First-principles data

According to HSE06 ΔSCF on r2SCAN+rVV10 geometries, a surface Hf atom (bonded to 6 O, and to O of the adsorbate; 1.9 Å below the adsorbate-free surface's top heavy atom) beside reacted acetylacetone (enol) (split into C5H7O2 (on Hf) and H (on O)) on HfO2(-111) (monoclinic, hydroxylated, 2.3 terminal OH + 2.3 bridging OH + 2.3 H2O per nm²) (coverage 0.76 × 10¹⁴ cm⁻²) (remark: its lab check passed, but had no case like this; its calibration, in a metal, may not carry over; other products may be lower; less sure for a transition metal in a compound) has a Hf 4f7/2 BE (vs. E_vac of the adsorbate-free surface, one-point calibration to experiment) of 21.15 eV.